DFT results

Calculations on pyrite-type GeN₂ (Pa-3, no. 205) with HSE06 yield a theoretical band gap of 4.02 eV.

Calculations on CuWSe4 (P2/c) with HSE06 yield a theoretical band gap of 0.00 eV.

Calculations on the rubidium mercury thallium chloride RbHgTlCl₆ (P312, no. 149) with HSE12s yield a theoretical band gap of 3.47 eV.

With HLE17, we obtain for Mg2CdZnTe4 (Cm) (-1% uniaxial strain along [001]) a theoretical band gap of 2.12 eV.

With evGW0@PBEsol, we obtain for Ca2Hf2ZrO8 (C2/m) a theoretical band gap of 6.38 eV.

Calculations on intermetallic LiVPtCd (F-43m, no. 216) with TM yield a theoretical band gap of 0.36 eV.

Calculations on AgIr2Cu21 (P2/m) with LDA yield a theoretical band gap of 0.00 eV.

With r2SCAN, we obtain for the barium calcium molybdenum oxide BaCaMo₂O₈ (I-4, no. 82) a theoretical band gap of 4.04 eV.

With HSE06, we obtain for the vanadium nickel selenide VNi₃Se₄ (P-42m, no. 111) (+1% biaxial strain parallel to (001)) a theoretical band gap of 0.00 eV.

Calculations on the vanadium niobium oxide VNbO₄ (P2₁/m, no. 11) (+6.75% [001]/[100] shear strain) with PBEsol yield a theoretical band gap of 0.00 eV.

With PBEsol, we obtain for Cd3HgZn4Te8 (R3m) a theoretical band gap of 0.33 eV.

With HSE06, we obtain for La5AgS8 (I-4) a theoretical band gap of 2.49 eV.